Calculated properties

compound & space group & functional & result \\
\hline
LuAP (lutetium orthoaluminate) & - & r2SCAN & lattice thermal conductivity along the most conductive direction at room temperature (BTE, r2SCAN) 11.50 W m-1 K-1 \\
InSbSe & No. 6 & r²SCAN+rVV10 with the gap of HSE06, with independent particles & n$_{max}$ at 1550 nm 3.04 \\
LaSn$_{2}$ & No. 65 & r2SCAN & net magnetization 0.00 μB/atom \\
LuZr$_{2}$N$_{3}$ & No. 164 & r2SCAN & net magnetization 0.00 μB/atom \\